compound & symmetry & case & functional & remark & result \\
\hline
Ag8Cd4CoSn3Se12S4 & Cm & - & r²SCAN+rVV10 & - & volume per atom 25.9 Å3/atom \\
Mn2FeGe3 & Cmmm & - & DFT (r2SCAN) & - & E(lowest collinear) − E(noncollinear) 0.0 meV per magnetic atom; energy gain of noncollinear order at fixed geometry 0.0 meV per magnetic atom; noncoplanar stabilization energy relative to the most stable coplanar or collinear spin configuration 0.0 meV per magnetic atom; energy gain ΔE of the lowest spin order identified, collinear or noncollinear, vs. the candidate's own order 0.0 meV per magnetic atom; net magnetic moment per magnetic atom with unconstrained spin directions 2.07 μB; net magnetization μ₀M with unconstrained spin directions 0.81 T \\
sodium manganese oxide Na$_4$MnO$_4$ & P$\bar{1}$, No. 2 & - & r²SCAN+U & - & shear modulus 29 GPa; E-modulus 74 GPa \\
orthorhombic perovskite VScO$_3$ & - & - & hybrid DFT (HSE06) & - & theoretical E$_g$ 2.69 eV \\
(NO2)8Pd(AsF6)7F6 & P-1 & - & r²SCAN+rVV10 & - & bulk modulus 21 GPa \\
intermetallic RhPdPb$_4$ & I422, No. 97 & - & DFT (PBEsol) & - & net spin moment 0.00 μB/atom \\
orthorhombic GeS & Pnma, No. 62 & - & r²SCAN+D4 & - & barrier height for layer gliding 7.50 meV/Å² \\
chalcopyrite InLiTe$_2$ & - & neutral vacancy on the indium sublattice, In-rich & DFT (r2SCAN) & - & ΔE$_f$ 3.45 eV \\
strontium gallium nitride Sr$_3$Ga$_2$N$_4$ & C2/c, No. 15 & - & hybrid DFT (HSE06) & - & theoretical E$_g$ 2.74 eV \\
copper gold gallium oxide Cu$_8$AuGa$_7$O$_{16}$ & P1, No. 1 & - & DFT (r2SCAN) & - & bulk modulus 80 GPa \\
lithium aluminum oxide LiAlO$_2$ & I$\bar{4}$2d, No. 122 & (110) surface plane & DFT (r2SCAN) & on (110), next to Al and O & energy barrier for H$_2$ dissociation from the molecularly adsorbed state (r²SCAN) 0.58 eV; DFT-r2SCAN reaction barrier for H$_2$ dissociation starting from the free molecule and clean surface 0.308 eV; adsorption energy ΔE$_{ads}$ of H$_2$ dissociated into neighboring fragments, calculated with r2SCAN -1.34 eV; r2SCAN saddle-point energy for H$_2$ dissociation 0.31 eV \\
strontium thulium oxide SrTm$_2$O$_4$ & Pnma, No. 62 & - & the study of doping limits (r²SCAN, against HSE06's band edges) & - & upper limit of the Fermi level under n-type doping, measured down from the CBM 0.29 eV; p-type pinning level E$_{pin}$ − E$_{VBM}$ 0.43 eV \\